Calculated properties

When a (112̄0) slab of hexagonal Hf₄C₂SiGe [P6̄m2] (4.9 Å film) is calculated with DFT-PBEsol, the work function Φ is 3.38 eV.
When a neutral gallium antisite on the rhodium site in cubic LiRh₄GaO₈ [F4̄3m] (56-atom cell, from the pure elements) is calculated with r2SCAN+rVV10, the ΔE_f is -3.17 eV.
We ran SCAN on a (110) slab of tetragonal In₂SbBi [I4̄2d] (4.7 Å film) (remark: doubtful: it includes the strain energy of another functional's geometry) and found that its specific surface energy is 0.35 J/m^2.
We ran DFT (r2SCAN) on a (110) slab of tetragonal Mn₂FePtNi₂ [P4mm] (7.7 Å film) and found that its total magnetic moment per atom is 2.18 μB per atom.